Calculated properties

gallium mononitride (GaN), S–vacancy defect pair (SN–VN), net spin 0 μB at charge +2 and 1 μB at charge +1 by DD-r²SCAN (remark: the pair isn't bound at some charges) → (2+/1+) CTL above the VBM 2.58 eV, (2+/1+) CTL below the CBM 1.11 eV
α-germanium(II) selenide (Pnma), Bi substituting for Se (BiSe) by DD-RSH-CAM (remark: may be too deep; spin-orbit coupling matters here, and is left out; a charge may not be stable; a less sure level; this method missed its lab check) → (1+/0) CTL above the VBM 0.25 eV, (1+/0) CTL below the CBM 1.05 eV
ordered Hf0.5Zr0.5O2 (P-1), Br substituting for O (BrO), an ordered alloy, on the 2i site with 1 Hf + 2 Zr + 1 O neighbours at a mean 2.20 Å by G₀W₀@r²SCAN + r²SCAN relaxation energies (remark: the host's gap may be too narrow; not converged with the cell's size; not checked against measurements) → (3+/1+) CTL above the VBM 0.83 eV
N_O in amorphous Ga-Zn oxide (Ga:Zn = 2:1), at an O site originally bonded to Ga at 1.83 Å, Ga at 1.84 Å, Zn at 2.02 Å by HSE06 (remark: a learned potential made the glass; not checked against measurements, and a related check on crystals missed; one site in one model) → (1+/1-) CTL above the VBM 1.81 eV